First-principles data

Task: estimate the revTPSS result for CuInSnTe2Se2 (#1) (remark: doubtful: it includes the strain energy of another functional's geometry).
Answer: alloy formation enthalpy from the I-4 parent compounds CuInSnTe4 and CuInSnSe4 6.001 meV/atom